formula & space group & case & functional & remark & result \\
\hline
Au$_{5}$PdCa$_{6}$ & Cmmm & (010)-oriented surface, slab thickness = 22.6 Å & HSE06 & doubtful: it includes the strain energy of another functional's geometry & surface energy γ 0.63 J/m2 \\
Al$_{2}$CoPd$_{6}$ & Fmmm & - & r²SCAN & doubtful: the run may have ended in a false, metastable or unconverged electronic or spin state & heat of formation -0.53 eV/atom \\